DFT results

## RbMnTe2 (space group I-4m2)
r2SCAN meta-GGA results
formation energy per atom: -0.75 eV atom⁻¹

## LaSiAsO6 (space group P312)
r2SCAN meta-GGA results
formation energy per atom: -2.65 eV atom⁻¹

## Li2SrSnS4 (space group No. 121)
r2SCAN+rVV10 results
shear modulus of elasticity: 23 GPa
Young's modulus E: 58.8 GPa

## Hf5Si3C (space group No. 193)
r2SCAN+rVV10 results
formation energy per atom: -0.90 eV atom⁻¹

## LaSCl (space group P4/nmm)
r2SCAN+D4 results
remark: without LO-TO splitting
highest-frequency Γ mode without LO–TO splitting: 280 cm^-1

## As8O11 (space group No. 1)
r2SCAN meta-GGA results
energy relative to competing phases: 44 meV atom⁻¹

## BiAuS2 (space group R-3m)
r2SCAN+D4 results
formation energy per atom: -0.24 eV atom⁻¹

## KGe5As5P2 (space group No. 14)
r2SCAN+rVV10 results
formation energy per atom: -0.15 eV atom⁻¹

## Zr2ONCl2 (space group No. 160)
rev-vdW-DF2 results
computed bandgap energy: 0.00 eV

## sodium hexafluorophosphate (space group No. 166)
r2SCAN meta-GGA results
crystallographic density Dx: 3.06 g/cc
energy relative to competing phases: 30 meV atom⁻¹
cohesion energy: 4.15 eV atom⁻¹
observed: NaPF6 (cubic, Fm-3m): density 2.505 g/cm³

## Ca2ZnWN4 (space group No. 82)
r2SCAN meta-GGA results
V/N: 15.0 Å³ per atom

## Rb2Sr(TeO3)2 (space group P-3)
r2SCAN meta-GGA results
V/N: 21.9 Å³ per atom